Calculated properties

Ca4Ag2ZnGa (R-3m)
functional: r2SCAN
DOS at the Fermi level: 0.47 per eV per atom

Sr3Ga2Al (P21/c)
functional: r2SCAN
DOS at the Fermi level: 0.50 per eV per atom

Mg1 O4 Ru1 (P2$_1$/c)
functional: r2SCAN
DOS at the Fermi level: 0.12 per eV per atom

Zn2Al (I4/mmm)
functional: r2SCAN
DOS at the Fermi level: 0.28 per eV per atom

Zr3CoIr2ZnAl2 (Amm2)
functional: r2SCAN
DOS at the Fermi level: 0.57 per eV per atom

Ag6 F12 Si1 (R$\bar{3}$)
functional: r2SCAN
DOS at the Fermi level: 0.40 per eV per atom

Fe2 Ni5 Pt5 (C2/m)
functional: r2SCAN
DOS at the Fermi level: 0.73 per eV per atom

ScMg14Ag (P4/mmm)
functional: r2SCAN
DOS at the Fermi level: 0.37 per eV per atom

La2NiPdP2 (P-6m2)
functional: r2SCAN
DOS at the Fermi level: 0.27 per eV per atom

La2RhAgZn (P21/m)
functional: r2SCAN
DOS at the Fermi level: 0.58 per eV per atom

S5 U2 Zr1 (Pnma)
functional: r2SCAN
DOS at the Fermi level: 0.087 per eV per atom

Co2 Ge2 La1 (P4/nmm)
functional: r2SCAN
DOS at the Fermi level: 0.73 per eV per atom